## removal of one iodine atom from an isolated CHFI2 molecule to leave CHFI
B2GP-PLYP-D3(BJ)//ωB97X-D3(BJ) results
remark: not checked against measurements
bond dissociation energy at 0 K: 2.05 eV

## gas-phase dissociation Mo(MeCp)(CO)2(NO) → Mo(CO)2(NO) + MeCp
r2SCAN-D4//ωB97X-D3(BJ) results
remark: not checked against measurements; the double hybrid and the other functionals disagree
bond dissociation energy at 0 K: 4.77 eV

## gas-phase dissociation 1,3-C4H6 → CH2CHCHCH + H, parent molecule: 1,3-butadiene
PBE0-D3(BJ)//ωB97X-D3(BJ) results
remark: not checked against measurements
bond dissociation energy at 0 K: 4.61 eV

## the gas-phase dissociation AsFCl2 → AsFCl + Cl
r2SCAN-D4//ωB97X-D3(BJ) results
remark: not checked against measurements
bond dissociation energy at 0 K: 3.35 eV

## separation of gas-phase In(OH) into neutral In and OH fragments
ωB97M-V//ωB97X-D3(BJ) results
remark: not checked against measurements
bond dissociation energy at 0 K: 3.99 eV

## the gas-phase dissociation In(C5Me5)Me2 → In(C5Me5)Me + CH3
ωB97M-V//ωB97X-D3(BJ) results
remark: not checked against measurements
bond dissociation energy at 0 K: 2.48 eV

## gas-phase dissociation MoO2Cl2(OMe2) → MoOCl2(OMe2) + O
ωB97M-V//ωB97X-D3(BJ) results
remark: not checked against measurements
bond dissociation energy at 0 K: 5.34 eV

## the gas-phase dissociation (SiCl3)2O → SiCl3O + SiCl3, parent molecule: hexachlorodisiloxane
PBE0-D3(BJ)//ωB97X-D3(BJ) results
remark: not checked against measurements
bond dissociation energy at 0 K: 5.64 eV

## Ni(C2H4)(CO)2 → Ni(CO)2 + C2H4 (gas phase)
r2SCAN-D4//ωB97X-D3(BJ) results
remark: not checked against measurements
bond dissociation energy at 0 K: 1.65 eV

## removal of one iodine atom from an isolated WO2I molecule to leave WO2
PBE0-D3(BJ)//ωB97X-D3(BJ) results
remark: not checked against measurements
bond dissociation energy at 0 K: 3.53 eV

## gas-phase dissociation SeH(iPr) → SeH + iPr
r2SCAN-D4//ωB97X-D3(BJ) results
remark: not checked against measurements
bond dissociation energy at 0 K: 2.36 eV

## removal of one fluorine atom from an isolated TaF4(NCO) molecule to leave TaF3(NCO)
ωB97M-V//ωB97X-D3(BJ) results
remark: not checked against measurements
bond dissociation energy at 0 K: 5.91 eV

## the gas-phase dissociation HfCl4(PMe3) → HfCl4 + PMe3
ωB97M-V//ωB97X-D3(BJ) results
remark: not checked against measurements
bond dissociation energy at 0 K: 1.05 eV

## removal of one chlorine atom from an isolated GaCl2I molecule to leave GaClI
CCSD(T)//ωB97X-D3(BJ) results
remark: not checked against measurements
bond dissociation energy at 0 K: 4.07 eV

## MoF4(NH2) → MoF4 + NH2 (gas phase)
B2GP-PLYP-D3(BJ)//ωB97X-D3(BJ) results
remark: not checked against measurements
bond dissociation energy at 0 K: 3.05 eV

## the gas-phase dissociation CH2SH → H2CS + H, parent molecule: sulfanylmethyl radical
B2GP-PLYP-D3(BJ)//ωB97X-D3(BJ) results
remark: not checked against measurements
bond dissociation energy at 0 K: 1.82 eV

## removal of one hydrogen atom from an isolated AlH(OH2) molecule to leave Al(OH2)
r2SCAN-D4//ωB97X-D3(BJ) results
remark: not checked against measurements; a structure keeps a stray imaginary mode
bond dissociation energy at 0 K: 2.97 eV

## removal of one fluorine atom from an isolated GeF3(OH) molecule to leave GeF2(OH)
B2GP-PLYP-D3(BJ)//ωB97X-D3(BJ) results
remark: not checked against measurements
bond dissociation energy at 0 K: 5.35 eV

## gas-phase dissociation BMe2(O2CH) → BMe(O2CH) + CH3
r2SCAN-D4//ωB97X-D3(BJ) results
remark: not checked against measurements
bond dissociation energy at 0 K: 3.16 eV

## SiH2(C2H4) → SiH2 + C2H4 (gas phase)
CCSD(T)//ωB97X-D3(BJ) results
remark: not checked against measurements
bond dissociation energy at 0 K: 1.85 eV

## gas-phase dissociation SnH3Et → SnH2Et + H
ωB97M-V//ωB97X-D3(BJ) results
remark: not checked against measurements
bond dissociation energy at 0 K: 3.21 eV

## the gas-phase dissociation CoCp(CO)(N2) → CoCp(CO) + N2
PBE0-D3(BJ)//ωB97X-D3(BJ) results
remark: not checked against measurements; a ground state's spin is unsure
bond dissociation energy at 0 K: 0.23 eV

## TaCl4(OAc) → TaCl4 + OAc (gas phase)
r2SCAN-D4//ωB97X-D3(BJ) results
remark: not checked against measurements
bond dissociation energy at 0 K: 4.13 eV

## gas-phase dissociation GaBr3(py) → GaBr2(py) + Br, py: pyridine
ωB97M-V//ωB97X-D3(BJ) results
remark: not checked against measurements
bond dissociation energy at 0 K: 3.77 eV

## the gas-phase dissociation SiH3(NSi2H6) → SiH2(NSi2H6) + H
ωB97M-V//ωB97X-D3(BJ) results
remark: not checked against measurements
bond dissociation energy at 0 K: 3.90 eV

## gas-phase dissociation Hf(OMe)3 → Hf(OMe)2 + OCH3
B2GP-PLYP-D3(BJ)//ωB97X-D3(BJ) results
remark: not checked against measurements
bond dissociation energy at 0 K: 4.88 eV

## gas-phase dissociation SeHEt → SeH + C2H5
r2SCAN-D4//ωB97X-D3(BJ) results
remark: not checked against measurements
bond dissociation energy at 0 K: 2.43 eV

## gas-phase dissociation IrMe(CO)3 → IrMe(CO)2 + CO
B2GP-PLYP-D3(BJ)//ωB97X-D3(BJ) results
remark: not checked against measurements
bond dissociation energy at 0 K: 1.96 eV

## the gas-phase dissociation SnF(NH2) → SnF + NH2
r2SCAN-D4//ωB97X-D3(BJ) results
remark: not checked against measurements
bond dissociation energy at 0 K: 3.24 eV

## the gas-phase dissociation FeCp(CO) → Fe(CO) + Cp
PBE0-D3(BJ)//ωB97X-D3(BJ) results
remark: not checked against measurements; a ground state's spin is unsure
bond dissociation energy at 0 K: 3.93 eV

## removal of one fluorine atom from an isolated MoH2F4 molecule to leave MoH2F3
B2GP-PLYP-D3(BJ)//ωB97X-D3(BJ) results
remark: not checked against measurements
bond dissociation energy at 0 K: 3.67 eV

## gas-phase dissociation Ni(dmamp)2 → Ni(dmamp) + dmamp, dmamp: 1-dimethylamino-2-methyl-2-propoxo
ωB97M-V//ωB97X-D3(BJ) results
remark: not checked against measurements; the double hybrid and the other functionals disagree
bond dissociation energy at 0 K: 4.55 eV